Computed values

Crystal, Case, Functional, Remark, Result
monoclinic hafnia, "S(O) defect, O site type: 3 × Hf at mean 2.08 Å, spin polarization 0 μB at q = +4 and 1 μB at q = +3, metastable minimum used for q = +3", HISS, "it has rearranged away from the named sites; the same atoms are lower as another defect; a lower electronic state was found; one charge is never the lowest (negative U); the carrier moves to other atoms on the way, and a lower barrier may exist; such barriers missed their lab check, and real ones can be far lower", "ΔEb for electron capture, q = +4 (classical, from potential energy curves along the configuration coordinate) 2.15 eV; Marcus barrier for electron capture in charge state +4 0.16 eV"
α-quartz silicon dioxide, "N(i) defect, μ_tot(q = -1) = 0 μB, μ_tot(q = -2) = 1 μB, q = -1 in a metastable atomic configuration", DD-r2SCAN, "a lower electronic state was found; one charge is never the lowest (negative U); one vibration describes it poorly; the carrier changes its orbital on the way; such barriers missed their lab check, and real ones can be far lower", "ΔEb for electron capture, q = -1 (classical, from potential energy curves along the configuration coordinate) 0.40 eV"
beta-silicon nitride, "Ge(N) defect, N site type: 3 × Si at mean 1.73 Å, spin polarization 0 μB at q = +1 and 1 μB at q = 0", HISS, "one charge is never the lowest (negative U); such barriers missed their lab check, and real ones can be far lower", "ΔEb for electron capture, q = +1 (classical, from potential energy curves along the configuration coordinate) 0.36 eV; Marcus barrier for electron capture in charge state +1 0.35 eV"
silicon (Si), "Ta(i) defect, total magnetic moment 2 μB for q = +1 and 1 μB for q = 0", HISS, "the spin is unsure; from an extrapolated curve; such barriers missed their lab check, and real ones can be far lower", "ΔEb for electron capture, q = +1 (classical, from potential energy curves along the configuration coordinate) 0.63 eV; classical barrier to hole trapping by the defect in charge state 0, from configuration-coordinate curves 2.26 eV"